Calculated properties

a-Al2O3 with a surface OH coverage of 7.2 per nm², reaction O-H* + MoCl5 → O-MoCl4* + HCl at a full inhibitor layer of trichloro(propyl)silane (bound by Si(nPr)Cl3 + H* → SiC3H7Cl2* + HCl; 2.7 per nm²), less one molecule per cell,, 1.11 nm² cell, gas at 10 Pa; transition-state theory on optB88-vdW//r2SCAN+rVV10 (remark: not checked against measurements; one patch of a glass that a learned potential made; the slab has a lower form; with estimated vibrations); log10 of the net rate per site in s⁻¹ at 250 °C, for this reaction in the absence of competing ones 2.1; log10 of the net rate per site in s⁻¹ at 400 °C, for this reaction in the absence of competing ones 1.4; log10 of the net rate per site in s⁻¹ at 550 °C, for this reaction in the absence of competing ones 1.0
a-Si3N4 surface bearing 4.3 NH2 groups and 4.3 NH groups per nm², reaction [C2H3O2]* + Hf(MeCp)2Me(OMe) → Me* + [C2H3O2]Hf(MeCp)2(OMe) (Hf(MeCp)2Me(OMe) = methoxo(methyl)bis(methylcyclopentadienyl)hafnium) at a full inhibitor layer of acetic acid (bound by AcOH + NH2* → C2H3O2* + NH3; 4.3 per nm²), less one molecule per cell,, 1.16 nm² cell, gas at 10 Pa; transition-state theory on HSE06-D3(BJ)//r2SCAN+rVV10 (remark: not checked against measurements; an unconfirmed saddle; its edge-sharing tetrahedra may be unusually reactive; one patch of a glass that a learned potential made; the slab has a lower form; with estimated vibrations); log10 of the net rate per site in s⁻¹ at 150 °C, for this reaction in the absence of competing ones -20.9; log10 of the net rate per site in s⁻¹ at 250 °C, for this reaction in the absence of competing ones -17.9; log10 of the net rate per site in s⁻¹ at 350 °C, for this reaction in the absence of competing ones -15.9